Simulation summary

When the (100) surface of β-Sn [I41/amd] (8.9 Å film) is calculated with LDA, the density of states within about 0.2 eV of the Fermi level is 0.588 states/eV per atom.

We ran PBEsol on a thin (001)-oriented layer of tin antimonide (about 9 Å thick, with Ge for the outermost Sn) and found that its density of states within about 0.2 eV of the Fermi level is 0.594 states/eV per atom.

When AlBP2 [C2/m, no. 12] is calculated with PBE, the density of states within about 0.2 eV of the Fermi level is 0.054 states/eV per atom.

When a rocksalt titanium mononitride(110) slab [Fm-3m, no. 225] (10.5 Å film) is calculated with PBEsol, the density of states within about 0.2 eV of the Fermi level is 0.449 states/eV per atom.

When a thin (111)-oriented layer of elemental iron (about 7 Å thick, with Ni for the outermost Fe) is calculated with PBEsol, the density of states within about 0.2 eV of the Fermi level is 1.131 states/eV per atom, the spin polarisation near the Fermi level is -25.96 % and the largest spin moment on one atom is 2.683 μB.

We ran PBEsol on a copper(111) slab [Fm-3m, no. 225] (10.3 Å film) and found that its density of states within about 0.2 eV of the Fermi level is 0.318 states/eV per atom.

When the (110) surface of LuReNiAl [F-43m] (8.9 Å film) is calculated with PBE+rVV10L, the density of states within about 0.2 eV of the Fermi level is 1.038 states/eV per atom.

When the (0001) surface of corundum-type Ti2O3 [R-3c] (7.0 Å film) is calculated with revPBE, the density of states within about 0.2 eV of the Fermi level is 1.264 states/eV per atom.

We ran LDA on the (11-20) surface of MnSiSb2 [P3m1] (4.0 Å film) and found that its density of states within about 0.2 eV of the Fermi level is 0.647 states/eV per atom, its spin polarisation near the Fermi level is 36.26 % and its largest spin moment on one atom is 3.353 μB.

When a thin (110)-oriented layer of palladium (about 8 Å thick, with Ag for the outermost Pd) is calculated with PBEsol, the density of states within about 0.2 eV of the Fermi level is 1.292 states/eV per atom.

We ran PBE on a Pt2Al3(10-10) slab [P-3m1, no. 164] (14.6 Å film) and found that its density of states within about 0.2 eV of the Fermi level is 0.233 states/eV per atom.

When Li3Al2 [R-3m, no. 166] is calculated with PBEsol, the density of states within about 0.2 eV of the Fermi level is 0.196 states/eV per atom.